With DFT (LDA), we obtain for monoclinic Ta$_{5}$Co (space group #10) an average DOS within approximately ±0.4 eV of the Fermi level of 0.886 states/eV per atom, a spin polarization P close to the Fermi level of -0.23 % and a largest on-site spin moment of 0.542 μB.
With PBEsol+SOC, we obtain for trigonal GeSn$_{2}$ (space group #156) an average DOS within approximately ±0.4 eV of the Fermi level of 0.146 states/eV per atom.
With DFT-r2SCAN, we obtain for tetragonal WCuAl (space group #129) an average DOS within approximately ±0.4 eV of the Fermi level of 0.382 states/eV per atom and a highest Gamma-point phonon wavenumber of the calculated cell of 309.1 cm-1.
With r2SCAN-L, we obtain for trigonal Sn$_{4}$S$_{2}$Se$_{5}$Te (space group #156) an average DOS within approximately ±0.4 eV of the Fermi level of 0.160 states/eV per atom.
With DFT-r2SCAN, we obtain for rhombohedral Hf$_{3}$MoW$_{2}$N$_{6}$ (space group #155) an average DOS within approximately ±0.4 eV of the Fermi level of 0.395 states/eV per atom and a highest Gamma-point phonon wavenumber of the calculated cell of 614.4 cm-1.
Measurements on Mn4N (Pm-3m) find an ordered moment of 3.85 μB (ε, for Mn, 77 K, Mn I site, neutron diffraction). Calculations on antiperovskite Mn4N (space group Pm-3m) with DFT (LDA) yield an average DOS within approximately ±0.4 eV of the Fermi level of 1.703 states/eV per atom, a spin polarization P close to the Fermi level of 22.24 % and a largest on-site spin moment of 3.219 μB.
Calculations on monoclinic Ti$_{2}$Cd (space group #12) with HSEsol (remark: doubtful: the average over energy may be far from the value at the Fermi level itself, and can even change the other way) yield an average DOS within approximately ±0.4 eV of the Fermi level of 0.377 states/eV per atom.
Calculations on monoclinic La$_{2}$YO$_{3}$ (space group #12) with DFT-HSE06 yield an average DOS within approximately ±0.4 eV of the Fermi level of 0.350 states/eV per atom.